First-principles data

vdW-DF-cx run on tetragonal ordered SrMo2Si0.5Ge1.5C (I4mm) (remark: doubtful: it includes the strain energy of another functional's geometry) finished: enthalpy of formation = -0.32 eV per atom
HSE06 run on tetragonal KIn4I5 (I4/m) (remark: doubtful: it includes the strain energy of another functional's geometry) finished: enthalpy of formation = -0.80 eV per atom
AM05 run on TaNi2 (Cmmm) (remark: doubtful: it includes the strain energy of another functional's geometry) finished: enthalpy of formation = -0.16 eV per atom
LDA run on rhombohedral InAl5P6 (R3) finished: enthalpy of formation = -0.56 eV per atom